Crystal  Functional  Result
Σ3(112) Nb GB doped with two C atoms  GGA-PBE  grain boundary formation energy -0.398 J m-2; energy of segregation -0.501 eV per solute; embrittlement energy -0.281 eV per solute; weakest-bound solute segregation energy -0.643 eV
carbon-decorated Σ5(310) boundary of tungsten  Ours   (PBE)  grain boundary formation energy 0.749 J m-2; weakest-bound solute segregation energy -2.88 eV; excess free volume per unit boundary area 0.380 angstrom
Σ7(21-30) titanium bicrystal with Cu solute at the interface  GGA-PBE  grain boundary formation energy 0.458 J m-2; energy of segregation -0.396 eV per solute; weakest-bound solute segregation energy -0.396 eV; excess free volume per unit boundary area 0.391 angstrom
ruthenium Σ7(21-30) grain boundary co-doped with boron and zirconium  Ours   (PBE)  grain boundary formation energy -0.225 J m-2; embrittlement energy 0.108 eV per solute; excess free volume per unit boundary area 1.00 angstrom